Computed values

BEEF-vdW predicts that RbY$_{2}$TlS$_{4}$ (space group P$\bar{6}$m2) has an elastic constant C33 of 76.84 GPa, an elastic constant C44 of 21.08 GPa, a Poisson's ratio (Hill average) of 0.255, a longitudinal speed of sound in a polycrystal of 4.092 km/s, a transverse speed of sound in a polycrystal of 2.345 km/s and an elastic Debye temperature of 257.0 K.